| Compound | Symmetry | Case | Method | Substitution energy E_sub [eV] |
|---|---|---|---|---|
| orthorhombic Ti5Pt3 | Cmmm | Pd at the Pt position (next to 4 Pt and 8 Ti), 1 in every 12 substituted | r2SCAN+rVV10 | 0.85 |